Computed values

InGaZnO4 in a low-density amorphous state at 5.53 g/cm³, In atom (neighbours O at 2.09, 2.12, 2.12, 2.21 and 2.51 Å; nearest metal Ga at 3.13 Å; 2.74 Å from the defect) at interstitial H (charge +1; as a hydroxyl; nearest metals Zn at 2.5 Å, In at 2.6 Å, In at 2.6 Å, In at 2.7 Å and Ga at 2.9 Å) by HSE06 ΔSCF on r2SCAN geometries (remark: not checked against measurements; a learned potential made the glass; without the cell's charged background, about 0.2 eV higher per unit of positive charge) → In 3d XPS binding energy shift vs. the mean over In atoms in the defect-free film 0.77 eV
amorphous mixed oxide of indium, gallium and zinc in the atomic proportions 2:1:1, In atom (neighbours O at 2.06, 2.09, 2.12 and 2.30 Å; H at 1.85 Å; nearest metal Ga at 3.11 Å; 1.85 Å from the defect) at an O vacancy holding two H (charge 0; as two H on metals; the missing O was bonded to 4 In; nearest metals In at 1.9 Å, In at 2.4 Å, In at 2.6 Å, In at 3.5 Å and In at 3.6 Å) by HSE06 ΔSCF on r2SCAN geometries (remark: not checked against measurements; a learned potential made the glass; includes a lasting rearrangement of the glass) → In 3d XPS binding energy shift vs. the mean over In atoms in the defect-free film 0.13 eV
bixbyite indium sesquioxide, O_i–O_i, charge -2, atom: In with 7 O at 2.14 to 2.27 Å, 2.1 Å from the defect by PBEsol ΔSCF on r2SCAN geometries (remark: such values missed their lab check, which had only other elements) → ΔEB(In 3d) relative to the same site in the perfect lattice -0.45 eV, ΔEB(In 3d) relative to the perfect-crystal In site average -0.44 eV
amorphous mixed oxide of indium, gallium and zinc in the atomic proportions 1:1:2, In atom (with a share of the trapped electrons; neighbours O at 2.11, 2.23, 2.24, 2.32 and 2.32 Å; nearest metal In at 2.86 Å; 3.62 Å from the defect) at an O vacancy holding one H (charge -1; as H on metal; the missing O was bonded to 1 In and 2 Zn; nearest metals Zn at 1.9 Å, Zn at 2.3 Å, Zn at 2.9 Å, In at 2.9 Å and Zn at 3.3 Å) by LAK ΔSCF on r2SCAN geometries (remark: not checked against measurements; a learned potential made the glass; it may ionize in a larger cell; metals trap two of the electrons, and in HSE06 such forms are almost never as stable as charge +1; includes a lasting rearrangement of the glass; without the cell's charged background, about 0.2 eV higher per unit of positive charge) → In 3d XPS binding energy shift vs. the mean over In atoms in the defect-free film -0.59 eV